DFT results

r2SCAN predicts that Al$_7$Ag$_2$Ca$_3$ (R-3m, No. 166) has a modulus of elasticity in shear of 46 GPa and a modulus of elasticity of 112 GPa.